Calculated properties

When Tl3Nd2TbTe6 in C2/m is calculated with r²SCAN+rVV10 (remark: 4f levels left out), the E_hull is 1 meV/atom, the crystal density is 7.16 g/cm³ and the formation enthalpy with spin-orbit coupling is -1.211 eV/atom.